crystal	case	theory	remark	NQCC C_Q for Ga-71 [MHz]
amorphous InGaZnO4 (cooled at 3 K/ps)	Ga atom (bonded to 4 O at 1.80 to 1.90 Å), defect-free, quenched sample 7	r2SCAN with semicore states	such values missed their lab check; a learned potential made the glass	20.1